Computed values

Q: What does r2SCAN give for an O atom (bonded to 1 In and 2 Ga; 3.32 Å from the defect) at an O vacancy (charge +2; the missing O was bonded to 3 In and 1 Ga; nearest metals In at 2.4 Å, In at 2.6 Å, Ga at 2.7 Å, In at 3.0 Å and Zn at 3.6 Å) in a-InGaZnO4 at a low density of 4.75 g/cm³ (remark: such values missed their lab check; a learned potential made the glass; the structure isn't a minimum in HSE06; includes a lasting rearrangement of the glass)?
A: The ¹⁷O quadrupolar coupling constant C_Q is 3.60 MHz and the asymmetry ηQ of the quadrupole coupling tensor is 0.73.

Q: What does HSE06 on r2SCAN geometries give for an O atom (bonded to 2 In and 2 Ga; 2.79 Å from the defect) at an O vacancy (charge 0; the missing O was bonded to 1 Ga and 3 Zn; nearest metals Ga at 1.4 Å, Zn at 1.7 Å, Zn at 2.0 Å, Zn at 2.2 Å and In at 2.9 Å) in amorphous InGaZnO_x (In/Ga/Zn molar ratio 1/1/2) (remark: such values missed their lab check; a learned potential made the glass)?
A: The ¹⁷O quadrupolar coupling constant C_Q is -1.31 MHz.